When an O atom (bonded to 2 In and 2 Zn; 2.72 Å from the defect) at an O vacancy holding one H (charge +1; as H on metal; the missing O was bonded to 2 In and 2 Zn; nearest metals Zn at 1.9 Å, In at 2.2 Å, In at 2.3 Å, Zn at 2.7 Å and In at 3.8 Å) in amorphous InZnO_x (In/Zn = 5/1) is calculated with r²SCAN (remark: such values missed their lab check; a learned potential made the glass; the sign means little, as η is near 1), the quadrupole coupling C_Q of ¹⁷O is 0.99 MHz and the field-gradient asymmetry η is 0.94.
When one impact of a neutral 15 eV Ar atom on Cl-terminated Si0.5Ge0.5(100)-(2×1) (one Cl per dimer atom) (incident along the normal, aimed at a point 0.1 Å from the highest Si atom, on a line that passes 0.64 Å from Cl 1.9 Å above the top and 0.10 Å from Si at the top, slab at 0 K, depths below the host's highest atom, negative above it) is calculated with r2SCAN molecular dynamics (remark: one trajectory, not a mean), the distance from the projectile to its nearest atom (at 1.3 fs) is 3.70 Å, the distance from the projectile to its nearest atom (at 8.9 fs) is 3.06 Å, the distance from the projectile to its nearest atom (at 16.6 fs) is 2.44 Å, the distance from the projectile to its nearest atom (at 25 fs) is 1.92 Å, the distance from the projectile to its nearest atom (at 29.2 fs) is 1.83 Å and the distance from the projectile to its nearest atom (at 40.7 fs) is 2.33 Å.